r2SCAN with HSE06 band edges run on palmierite-type Ba3V2O8, La_{Ba} center, 6c site (0, 0, 0.21) (remark: further charges may be stable) finished: zero-phonon line (ZPL) for hole capture at q = 0 = 4.20 eV, relaxation energy E_rel (hole capture, initial charge 0) = 1.25 eV, average phonon energy for hole capture in charge state 0 = 68 meV, lower-bound Huang-Rhys factor for capture of a hole by the defect with charge 0 = 18.3, classical barrier for nonradiative hole capture in charge state 0 = 1.75 eV, vertical emission energy for radiative hole capture by the 0 state = 2.95 eV